{"compound": "clean monoclinic HfO2(001) surface", "system": "surface Hf atom (bonded to 5 O and H, and to C of the adsorbate; 0.8 Å below the adsorbate-free surface's top heavy atom) beside intact adsorbed AlEt3, coverage 0.95 per nm²", "method": "PBEsol ΔSCF on r2SCAN+rVV10 geometries", "remark": "its lab check passed, but had no case like this; the surface is metastable, as it has a lower form; its calibration, in a metal, may not carry over; at best metastable, as a reacted form is lower; less sure for a transition metal in a compound", "Hf 4f7/2 binding energy (referenced to the vacuum level of the adsorbate-free surface, calibrated to one measured line) [eV]": 21.81}